- a parallel bilayer of BN in Ab Bc stacking, sites lettered from the bottom, anions in capitals, doped by two symmetric gates, carriers at 300 K, atoms held fixed: DFT (LDA) (remark: not checked against measurements) carrier density in layer 1 from the bottom normalized to the total of 3×10¹³ holes/cm² 0.69, carrier density in layer 2 from the bottom normalized to the total of 3×10¹³ holes/cm² 0.31, carrier density in layer 1 from the bottom normalized to the total of 1×10¹³ holes/cm² 0.82, carrier density in layer 2 from the bottom normalized to the total of 1×10¹³ holes/cm² 0.18, carrier density in layer 1 from the bottom normalized to the total of 0.3×10¹³ holes/cm² 0.88, carrier density in layer 2 from the bottom normalized to the total of 0.3×10¹³ holes/cm² 0.12